DFT results

HSE06 without dispersion (on r2SCAN+U+rVV10's structures) run on Co6Ta2O9(TeO3)2 (space group R32), scheme: MBD-FI, parts: layers finished: HSE06 interlayer binding energy without van der Waals correction = -4.1 meV/Å²
HSE06 without dispersion (on r2SCAN+rVV10's structures) run on PdVTe2 (space group Pmna, orthorhombic), scheme: MBD-FI, parts: layers finished: HSE06 interlayer binding energy without van der Waals correction = 0.6 meV/Å²
HSE06 without dispersion (on r2SCAN+rVV10's structures) run on B3C2N5 (space group P3m1, trigonal), scheme: MBD-FI, parts: layers finished: HSE06 interlayer binding energy without van der Waals correction = 45.8 meV/Å²
HSE06 without dispersion (on r2SCAN+U+rVV10's structures) run on Ni(HNO3)(NO3)2 (space group Pc), scheme: MBD-FI, parts: layers finished: HSE06 interlayer binding energy without van der Waals correction = -3.0 meV/Å²
HSE06 without dispersion (on r2SCAN+rVV10's structures) run on NbSiSe3 (space group R-3), scheme: MBD-FI, parts: layers finished: HSE06 interlayer binding energy without van der Waals correction = -1.6 meV/Å²
HSE06 without dispersion (on r2SCAN+D4's structures) run on Sc6TaTe7I7 (space group R32, rhombohedral), scheme: MBD-FI, parts: layers finished: HSE06 interlayer binding energy without van der Waals correction = -0.5 meV/Å²
HSE06 without dispersion (on r2SCAN+rVV10's structures) run on orthorhombic NaOH, scheme: MBD-FI, parts: layers finished: HSE06 interlayer binding energy without van der Waals correction = 1.8 meV/Å²
HSE06 without dispersion (on r2SCAN+rVV10's structures) run on SnTe (space group Pnma), scheme: MBD-FI, parts: layers finished: HSE06 interlayer binding energy without van der Waals correction = 9.6 meV/Å²
HSE06 without dispersion (on r2SCAN+rVV10's structures) run on VO2F·H2O (space group Pc), scheme: MBD-FI, parts: layers finished: HSE06 interlayer binding energy without van der Waals correction = 22.4 meV/Å²
HSE06 without dispersion (on r2SCAN+D4's structures) run on chalcostibite CuSbS2 (space group Pnma, orthorhombic), scheme: MBD-FI, parts: layers finished: HSE06 interlayer binding energy without van der Waals correction = 24.5 meV/Å²
HSE06 without dispersion (on r2SCAN+rVV10's structures) run on NbPdTe5 (space group Cmcm), scheme: MBD-FI, parts: layers finished: HSE06 interlayer binding energy without van der Waals correction = 3.7 meV/Å²
HSE06 without dispersion (on r2SCAN+rVV10's structures) run on Ca8(HTe)(OH)15 (space group Cm, monoclinic), scheme: MBD-FI, parts: layers finished: HSE06 interlayer binding energy without van der Waals correction = -2.5 meV/Å²
HSE06 without dispersion (on r2SCAN+U+rVV10's structures) run on CoHPO3·H2O (space group Ama2, orthorhombic), scheme: MBD-FI, parts: layers finished: HSE06 interlayer binding energy without van der Waals correction = -3.4 meV/Å²
HSE06 without dispersion (on r2SCAN+D4's structures) run on HfTe3 (space group P21/m, monoclinic), scheme: MBD-FI, parts: layers finished: HSE06 interlayer binding energy without van der Waals correction = 3.0 meV/Å²
HSE06 without dispersion (on r2SCAN+rVV10's structures) run on Co2Al3Te8 (space group P-3m1, trigonal), scheme: MBD-FI, parts: layers finished: HSE06 interlayer binding energy without van der Waals correction = 0.8 meV/Å²
HSE06 without dispersion (on r2SCAN+D4's structures) run on Ta5O11Cl2 (space group Amm2, orthorhombic), scheme: MBD-FI, parts: layers finished: HSE06 interlayer binding energy without van der Waals correction = -1.0 meV/Å²